formula & symmetry & case & functional & remark & result \\
\hline
TaNbNi & Fmmm & - & LDA & - & density of states within about 0.2 eV of the Fermi level 1.129 states/eV per atom \\
Cs2BaCl4 & I4/mmm & - & r2SCAN & doubtful & hole mass (harmonic mean over directions) 3.346 m_e \\
ordered Hf0.5Zr0.5B2 & P6/mmm & - & r2SCAN & - & elastic constant C33 459.5 GPa; elastic constant C44 264.0 GPa; Poisson's ratio (Hill average) 0.129; longitudinal speed of sound in a polycrystal 8.241 km/s; transverse speed of sound in a polycrystal 5.378 km/s; elastic Debye temperature 812.7 K \\
TiSnTaSe6 & P3m1 & (10-10) in-plane biaxial strain of +2%, no out-of-plane cell relaxation & r2SCAN+D3(BJ) & - & calculated band gap 0.00 eV \\